crystal, symmetry, system, functional, result
tetragonal La2Sc2Sb2P, I4/mmm, "(100) surface, 12.0 Å film", PBEsol, work function 3.33 eV
ilmenite-type zinc metagermanate, R-3, "Nb_Ge defect, 7.14% Nb", r2SCAN, net spin moment of the cell 0.926 μB; largest spin moment on one atom 0.487 μB
scheelite calcium wolframate, -, "(101) surface, 14.2 Å film", HSE06, mean distance to the nearest neighbour 1.875 Å; distance between the film's outermost nuclei 13.34 Å; shortest distance between two atoms 1.750 Å
orthorhombic Ag5Cu, Amm2, -, HSE06, density of states within about 0.2 eV of the Fermi level 0.248 states/eV per atom